Calculated properties

We ran HSE12 on Fe6IrAl (space group R-3m) and found that its DOS within ~0.2 eV of EF is 0.260 states/eV per atom, its spin polarization near the Fermi level is -9.41 % and its maximum site-projected spin moment is 3.391 Bohr magnetons. We ran TM on CoNiPd2 (space group P-6m2) and found that its calculated band gap Eg is 0.0 eV. We ran r²SCAN on TlCu2InCl6 (space group R-3) (uniaxial ε_[11-20] = -2.25%, ε⊥ = 0) and found that its ΔE vs. the undeformed cell is 2.251 meV atom⁻¹ and its σ_uniaxial (tensile > 0) is -0.952 GPa. We ran HSE06 on SrLiSeF (space group P4/nmm) and found that its volume is 19 Å3/atom. When Pt3Ni4Sn (space group C2/m) is calculated with r²SCAN, the ρ_calc is 14.54 g/cm^3, the ⟨dNN⟩ is 2.602 angstrom, the a-axis length is 8.127 angstrom, the unit-cell parameter b is 3.878 angstrom, the cell parameter along the c axis is 7.736 angstrom and the angle β between the conventional lattice vectors a and c is 118.5 deg. We ran MACE-MPA-0 (machine-learned potential) on Sn3Ge2Si7 (space group P3m1) (-2% biaxial strain in the (11-20) plane) and found that its ΔE vs. the undeformed cell is 7.908 meV atom⁻¹ and its half-trace of the in-plane stress tensor (compression negative) is -2.607 GPa. When RuCo2Ir2ZnGa2 (space group P4mm) is calculated with BEEF-vdW, the volume is 14 Å3/atom. We ran PET-MAD-S 1.6 (machine-learned potential) on InAl4BAs6 (space group Cm) and found that its θD from elastic constants is 369.3 K. When BeCu2F4 (space group I-42m) is calculated with PBEsol (remark: doubtful: the gap is so narrow that the bands may be inverted), the hole effective mass mh* harmonically averaged over directions is 6.212 m0. We ran rVV10 on C5FeSe5 (space group C2/c) and found that its volume is 24 Å3/atom. We ran HSE06 on brownmillerite-type dicalcium aluminate (P = 2 GPa) and found that its calculated band gap Eg is 5.4 eV. When Re3Pt12Cu (space group P4/mmm) (+3% shear strain between [001] and [100]) is calculated with PBEsol, the DOS within ~0.4 eV of EF is 1.141 states/eV per atom, the ΔE vs. the undeformed cell is 5.678 meV atom⁻¹ and the shear stress τ is 4.147 GPa.